Calculated properties

| compound | space group | case | method | remark | result | experiment |
|---|---|---|---|---|---|---|
| Ba8Bi4O17 | P1 | - | r2SCAN + SOC | The undoped crystal's own electrons and holes change the coefficient by 10 μV/K or more up to 10¹⁸ per cm³ at 900 K, and the second set's often at heavier doping and lower temperature too. Those values hang on the gap, and on giving electrons and holes the same relaxation time. r2SCAN usually makes a gap too narrow. HSE06 gives these bands a gap of 1.60 eV | undoped Seebeck coefficient at 900 K in the density-of-states scattering model -4 μV/K | - |
| La2Co2SiC | Immm | - | r²SCAN | - | Weiss constant θ 15 K | - |
| a-ZrAlO (atomic ratio Zr:Al:O = 18.2:18.2:63.6) | - | interstitial Ag | HSE06 | this method missed its lab check; a learned potential made the glass | standard deviation of the site distribution of vertical levels for the +3 to +2 transition, referenced to the valence band top 1.61 eV | - |
| GdRu2 | P63/mmc | - | r²SCAN | - | universal anisotropy 0.04 | - |
| Sr3InRhO6 | R-3c | substitutional Mg impurity at the In site, in the growth regime where the defect forms most readily | r2SCAN with HSE06 band edges | further charges may be stable | ΔE_f(q = 0) with the Fermi energy at the VBM 0.34 eV; ΔE_f(q = -1) with the Fermi energy at the VBM 1.32 eV | - |
| RbNi2F6 | Fd-3m | - | r²SCAN | - | magnetic Curie temperature 233 K; T_ord (mean field) 313 K; Weiss constant θ 313 K; magnon bandwidth W 152 meV; stiffness constant D in the magnon dispersion E = Dq² 340 meV Å²; A_exch 3.2 pJ/m | - |
| FeIrAl2 | P4/mmm | - | r²SCAN | - | Weiss constant θ -269 K | - |
| Nb5Ru4Si4 | I4/m | neutral Nb vacancy defect, 2a site (0, 0, 0), Nb-rich conditions | r²SCAN | ends as Ru on Nb's site, 4.6 Å from a vacancy of Ru | ΔM_net 0.0 μB | - |
| Co2Rh5Pt5 | C2/m | - | r2SCAN + SOC | - | orbital contribution to the Co magnetic moment with spins oriented along [1 0 0.90] 0.066 μB; μ_orb of Co (spins ∥ b) 0.077 μB | - |
| Sr3Ca5Mn8O24 | P4/mmm | - | r2SCAN + SOC | - | magneto-crystalline anisotropy energy density K_MCA -0.013 MJ/m³; magneto-crystalline anisotropy energy E_MCA -0.0044 meV per magnetic atom | - |
| AgBiSF2 | Cmcm | - | r²SCAN | - | electron effective mass including polaronic renormalisation 1.5 m₀ | - |
| NiAlS2 | I2_12_12_1 | - | r²SCAN | - | root mean square displacement (RMSD) of Ni along the crystallographic a axis at 298 K 0.120 Å; rms displacement of Ni along the b axis at 298 K 0.097 Å; root-mean-square displacement of nickel along the c axis at 298 K 0.111 Å; root mean square displacement (RMSD) of Al along the crystallographic a axis at 298 K 0.092 Å; rms displacement of Al along the b axis at 298 K 0.093 Å; root-mean-square displacement of aluminum along the c axis at 298 K 0.091 Å | - |
| chalcopyrite AgGaS2 | - | geometry optimized with r2SCAN | G0W0 from PBE | - | theoretical min. direct gap 2.32 eV | band gap = 2.6 eV (chalcopyrite, direct, approximate) |
| Ti2Fe3Si | P6_3/mmc | - | r2SCAN + SOC | - | magneto-crystalline anisotropy energy density K_MCA -0.19 MJ/m³; magneto-crystalline anisotropy energy E_MCA -0.030 meV per magnetic atom | - |
| BaZnPF | P4/nmm | F on the P site, in the growth regime where the defect forms most readily | r2SCAN with HSE06 band edges | further charges may be stable | ΔE_f(q = +2) with the Fermi energy at the VBM 0.53 eV; ΔE_f(q = +1) with the Fermi energy at the VBM 1.31 eV | - |
| La4Zn2In | R-3m | - | r²SCAN | - | In quadrupolar coupling magnitude 75.2 MHz; highest In NQR frequency 12.5 MHz | - |